Computed values

## CH3CH(CH3)CH3 adsorbed on the Al/Sc-terminated Al3Sc(111) surface
optB88-vdW//rev-vdW-DF2 results
remark: the same calculation in rev-vdW-DF2 missed its lab check
adsorption energy (negative values indicate binding): -0.52 eV
energy of formation from CH4(g) and H2(g): 1.38 eV

## SiMe2(NMe2)2 adsorbed on bare Si0.5Ge0.5(100), with buckled dimers (p(2×2)), molecularly adsorbed at 0.82 per nm²
rev-vdW-DF2//r2SCAN+rVV10 results
remark: the same calculation in r2SCAN+rVV10 missed its lab check; one random arrangement of the alloy; at best metastable, as a reacted form is lower in r2SCAN+rVV10
E_ads (negative for stable adsorption): -1.42 eV

## CF3/a-SiO2 with 4.1 surface OH groups per nm², molecularly adsorbed at 0.69 per nm²
RPBE-D3//r2SCAN+rVV10 results
remark: the same calculation in r2SCAN+rVV10 missed its lab check; one small patch, and a learned potential made the glass; the surface is metastable, as it has a lower form; at best metastable, as a reacted form is lower in r2SCAN+rVV10
E_ads (negative for stable adsorption): -0.21 eV

## cyclo[CH2CH2CH2CHCH] adsorbed on Si/Ti-terminated C54-TiSi2(131) (axes a < b < c)
r2SCAN+rVV10//rev-vdW-DF2 results
remark: the same calculation in rev-vdW-DF2 missed its lab check
adsorption energy (negative values indicate binding): -1.39 eV
energy of formation from CH4(g) and H2(g): 4.03 eV

## HCl-adsorbed hydroxylated α-Al2O3 (0001) surface, 15.3 bridging OH groups/nm², molecularly adsorbed at 0.73 per nm²
HSE06-D3//r2SCAN+rVV10 results
remark: not checked against measurements; at best metastable, as a reacted form is lower in r2SCAN+rVV10
E_ads (negative for stable adsorption): -0.51 eV

## benzene adsorbed on bare Rh(111), molecularly adsorbed at 1.01 per nm²
rev-vdW-DF2 results
remark: the same calculation in r2SCAN+rVV10 missed its lab check
E_ads (negative for stable adsorption): -2.41 eV

## CoCp(CO)2 adsorbed on Ge(100)-(2×1), with one Cl on each dimer atom, coverage 0.78 per nm², intact
HSE06-D3//r2SCAN+rVV10 results
remark: not checked against measurements
E_ads (negative for stable adsorption): -0.46 eV

## (CH3)3CNH2 adsorbed on F-precovered Ir(111) with 11.6 F atoms per nm², A = 1.03 nm²
r2SCAN+rVV10//rev-vdW-DF2 results
remark: the same calculation in rev-vdW-DF2 missed its lab check on clean surfaces
adsorption energy (negative values indicate binding): -4.00 eV
shift in adsorption energy vs. the clean surface (positive if weaker): -2.17 eV

## ZnEt2 adsorbed on bare W(110), coverage 0.88 per nm², intact
rev-vdW-DF2 results
remark: the same calculation in r2SCAN+rVV10 missed its lab check; at best metastable, as a reacted form is lower in r2SCAN+rVV10
E_ads (negative for stable adsorption): -1.81 eV

## RuF3 adsorbed on Al-terminated RuAl(100) precovered with 11.2 F per nm², 1.07 nm² cell
optB88-vdW//rev-vdW-DF2 results
remark: the same calculation in rev-vdW-DF2 missed its lab check on clean surfaces; the surface itself rearranges; the layer rearranges into a higher form than its reference, and a lower one may exist
adsorption energy (negative values indicate binding): -3.93 eV

## InMe3 adsorbed on a free monolayer of MoS2, with one top S in 16 missing, molecularly adsorbed at 0.72 per nm²
ωB97M-V//r2SCAN+rVV10 results
remark: not checked against measurements
E_ads (negative for stable adsorption): -0.73 eV

## SiH2Cl2 on amorphous Si2N2O with 1.7 NH2/nm², 3.4 OH/nm² and 3.4 NH/nm², molecularly adsorbed at 0.85 per nm²
rev-vdW-DF2//r2SCAN+rVV10 results
remark: not checked against measurements; one small patch, and a learned potential made the glass; the surface is metastable, as it has a lower form
E_ads (negative for stable adsorption): -0.46 eV

## CF4 adsorbed on Ru(0001)
rev-vdW-DF2 results
remark: this method missed its lab check
adsorption energy (negative values indicate binding): -0.15 eV
formation energy referenced to gas-phase HF, CH4 and H2: 2.37 eV

## Cr(CO)6 adsorbed on hydroxylated monoclinic ZrO2(-111), with 4.5 bridging OH per nm², coverage 0.75 per nm², intact
RPBE-D3//r2SCAN+rVV10 results
remark: not checked against measurements
E_ads (negative for stable adsorption): -0.51 eV

## CH4 on the Si(100)-(2×1):F surface, one F on every dimer atom, molecularly adsorbed at 0.85 per nm²
r2SCAN+rVV10 results
remark: not checked against measurements
E_ads (negative for stable adsorption): -0.13 eV

## atomic O adsorbed on bare θ-TaN(0001), ending in Ta, adsorbate loading of 1.12 per nm²
rev-vdW-DF2 results
remark: the same calculation in r2SCAN+rVV10 missed its lab check; the surface is metastable, as it has a lower form
E_ads (negative for stable adsorption): -8.63 eV
adsorption energy relative to ½ O2: -5.55 eV

## dicobalt hexacarbonyl tert-butylacetylene adsorbed on 4H-SiC(0001), with one OH on each top Si atom, molecularly adsorbed at 0.56 per nm²
rev-vdW-DF2//r2SCAN+rVV10 results
remark: not checked against measurements; an idealized termination
E_ads (negative for stable adsorption): -0.71 eV

## MeNH2 adsorbed on bare Cu(111), coverage 1.14 per nm², intact
rev-vdW-DF2 results
remark: the same calculation in r2SCAN+rVV10 missed its lab check
E_ads (negative for stable adsorption): -0.83 eV

## MeOH adsorbed on bare monoclinic HfO2(001), molecularly adsorbed at 0.95 per nm²
r2SCAN+rVV10 results
remark: the surface is metastable, as it has a lower form; at best metastable, as a reacted form is lower in r2SCAN+rVV10
E_ads (negative for stable adsorption): -1.81 eV

## GeH4 on NH2/NH-covered amorphous Si3N4 (4.3 and 4.3 per nm², respectively), molecularly adsorbed at 0.86 per nm²
rev-vdW-DF2//r2SCAN+rVV10 results
remark: not checked against measurements; one small patch, and a learned potential made the glass; the surface is metastable, as it has a lower form
E_ads (negative for stable adsorption): -0.30 eV

## CH3Br* on Si-terminated NbSi2(10-12)
RPBE//rev-vdW-DF2 results
remark: the same calculation in rev-vdW-DF2 missed its lab check
adsorption energy (negative values indicate binding): 0.06 eV
formation energy referenced to gas-phase CH4, HBr and H2: 0.90 eV

## AlMe3 adsorbed on fluorinated β-Ga2O3(010), with 2.9 terminal F and 8.7 bridging F per nm², molecularly adsorbed at 0.73 per nm²
HSE06-D3//r2SCAN+rVV10 results
remark: not checked against measurements; partly dissociated, with a bond stretched by over 18%; counts from the monomer, though the vapour can be largely dimers; the surface is metastable, as it has a lower form; at best metastable, as a reacted form is lower in r2SCAN+rVV10
E_ads (negative for stable adsorption): -2.04 eV

## HfI4 on θ = 0.5 ML O (threefold hollows, 2×1) on Mo(110), molecularly adsorbed at 0.89 per nm²
r2SCAN+rVV10 results
remark: not checked against measurements
E_ads (negative for stable adsorption): -3.89 eV

## AlMe2(OiPr) adsorbed on bare Pt(111), molecularly adsorbed at 0.94 per nm²
r2SCAN+rVV10 results
remark: this method missed its lab check; partly dissociated, with a bond stretched by over 18%; counts from the monomer, though the vapour can be largely dimers
E_ads (negative for stable adsorption): -3.06 eV

## SiClI3 adsorbed on Si-terminated PtSi(011) (axes b < a < c)
r2SCAN+rVV10//rev-vdW-DF2 results
remark: the same calculation in rev-vdW-DF2 missed its lab check; a pose with a barely broken bond is lower; some starts fell apart, so it may be short-lived
adsorption energy (negative values indicate binding): -0.76 eV
formation energy ΔE_f with respect to gaseous HCl, SiH4, HI and H2: -3.62 eV

## adsorbed CH2CO on Co(0001)
rev-vdW-DF2 results
remark: this method missed its lab check
adsorption energy (negative values indicate binding): -1.44 eV
formation energy referenced to gas-phase CH4, H2O and H2: 2.42 eV

## Al(C2H5)2(EtCp) adsorbed on Al/Ni-terminated NiAl(110)
rev-vdW-DF2 results
remark: this method missed its lab check; a bond is so stretched that an adsorbate may be little more than its pieces; some starts fell apart, so it may be short-lived
adsorption energy (negative values indicate binding): -1.41 eV
reaction energy of formation from solid aluminum, gaseous CH4 and gaseous H2: 8.32 eV

## cyclo[C(CH2CH3)(SiH3)CHCHCHCH] adsorbed on Ni/Si-terminated NiSi(010) (axes b < a < c)
RPBE//rev-vdW-DF2 results
remark: the same calculation in rev-vdW-DF2 missed its lab check
adsorption energy (negative values indicate binding): -0.92 eV
formation energy referenced to gas-phase CH4, SiH4 and H2: 7.41 eV

## atomic N adsorbed on diamond(100)-(2×1), with one H on each dimer atom, coverage 0.99 per nm²
ωB97M-V//r2SCAN+rVV10 results
remark: not checked against measurements; at best metastable, as a reacted form is lower in r2SCAN+rVV10
E_ads (negative for stable adsorption): -0.09 eV
adsorption energy relative to ½ N2: 4.92 eV

## EtCpH adsorbed on Al/Co-terminated CoAl(110), EtCpH: 1-ethylcyclopentadiene
optB88-vdW//rev-vdW-DF2 results
remark: the same calculation in rev-vdW-DF2 missed its lab check
adsorption energy (negative values indicate binding): -1.83 eV
energy of formation from CH4(g) and H2(g): 5.25 eV